First-principles data

iridium monosilicide (IrSi) (Pnma, no. 62), vacancy-mediated Os diffusion, on Ir's site, paired with a vacancy of Ir, axes b < a < c | DFT-r2SCAN (remark: not checked against measurements) | E_b(solute–vacancy), with E_b > 0 for attraction: 0.08 eV